{"formula": "aqueous cleavage of the Si-Si bond of SiH(OSiH3)2-SiH3 (a cluster model of silicon's native oxide) by HF", "case": "explicit solvation by 3 further H2O, 1 mol dm⁻³ etchant, associative mechanism as an alternative to the lowest route found", "xc": "ωB97M-V/SMD//B3LYP-D4", "remark": "this method missed its lab check", "Gibbs free energy barrier at 25 °C (largest rise from the reactants or any preceding minimum) [kJ mol⁻¹]": 89.1}
{"formula": "Si–N bond scission in Si(NH₂)₃-N(CH₃)SiH₃, a molecular model of SiCN, via acidic hydrolysis with H₃O⁺ in water", "case": "etchant conc. 1 M, 3 added explicit waters, 2nd alternate to the lowest path located, associative type", "xc": "LC-ωPBE-D3(BJ)/SMD//B3LYP-D4", "remark": "this method missed its lab check; ωB97M-V's Si-N barriers are far below those from measured etch rates", "Gibbs free energy barrier at 25 °C (largest rise from the reactants or any preceding minimum) [kJ mol⁻¹]": 64.2}
{"formula": "Si–O bond cleavage in the silicon oxynitride cluster model Si(NHSiH₃)(OSiH₃)(OH)-OSiH₃ by HF in aqueous solution", "case": "explicit solvation by 3 further H2O, 1 mol dm⁻³ etchant, associative mechanism as an alternative to the lowest route found", "xc": "r²SCAN-D4/SMD//B3LYP-D4", "remark": "this method missed its lab check; a structure keeps a stray imaginary mode", "Gibbs free energy barrier at 25 °C (largest rise from the reactants or any preceding minimum) [kJ mol⁻¹]": 53.0}
{"formula": "cleavage of the Si–Br bond in SiH(SiH₃)₂–Br (a cluster model of halogen-etched silicon) by HF in aqueous solution", "case": "3 more waters included explicitly, 1 mol dm⁻³ etchant, proceeds directly with no adduct", "xc": "PBE0-D3(BJ)/SMD//B3LYP-D4", "remark": "this method missed its lab check; rough, as its top isn't a saddle", "Gibbs free energy barrier at 25 °C (largest rise from the reactants or any preceding minimum) [kJ mol⁻¹]": 32.5, "log10 of the Eyring rate constant per bond (s⁻¹) at 25 °C and 1 M etchant": 7.1}
{"formula": "HF₂⁻-mediated Si–N bond breaking in the Si(NH₂)₂F-NHSiH₃ cluster model of silicon nitride in water", "case": "etchant conc. 1 M, 3 added explicit waters, 2nd alternate to the lowest path located, associative type", "xc": "ωB97M-V/SMD//B3LYP-D4", "remark": "this method missed its lab check; ωB97M-V's Si-N barriers are far below those from measured etch rates", "Gibbs free energy barrier at 25 °C (largest rise from the reactants or any preceding minimum) [kJ mol⁻¹]": 68.0}
{"formula": "Si(OH)F₂-OSiH₃ + HF₂⁻ + NH₄⁺ reaction (aqueous, Si-O cleavage, SiO₂ cluster model)", "case": "extra explicit H2O: 3, etchant: 1 mol/L, preassociated, mechanism: associative, path: alternative to lowest found", "xc": "PBE0-D3(BJ)/SMD//B3LYP-D4", "remark": "this method missed its lab check", "Gibbs free energy barrier at 25 °C (largest rise from the reactants or any preceding minimum) [kJ mol⁻¹]": 47.5}
{"formula": "cleavage of the Ge-H bond in GeH₂(GeH₃)-H (Ge cluster model) by aqueous HF₂⁻", "case": "3 more waters included explicitly, 1 mol dm⁻³ etchant, proceeds directly with no adduct", "xc": "PBE0-D3(BJ)/SMD//B3LYP-D4", "remark": "this method missed its lab check; ωB97M-V's barriers for Ge and SiGe are far above those from measured etch rates", "Gibbs free energy barrier at 25 °C (largest rise from the reactants or any preceding minimum) [kJ mol⁻¹]": 130.9, "log10 of the Eyring rate constant per bond (s⁻¹) at 25 °C and 1 M etchant": -10.1}
{"formula": "Si–O bond-breaking reaction of HF with the aluminum silicate cluster Si(OH)₃-OAl(OH)₂(H₂O) in water", "case": "explicit solvation by 3 further H2O, 1 mol dm⁻³ etchant, associative mechanism as an alternative to the lowest route found", "xc": "ωB97M-V/SMD//B3LYP-D4", "remark": "this method missed its lab check; the metal has fewer neighbors than in many solids, so may react far more easily than its film; the metal may hold too few waters; forms with a further bridge, which can be much lower, were left out", "Gibbs free energy barrier at 25 °C (largest rise from the reactants or any preceding minimum) [kJ mol⁻¹]": 68.0}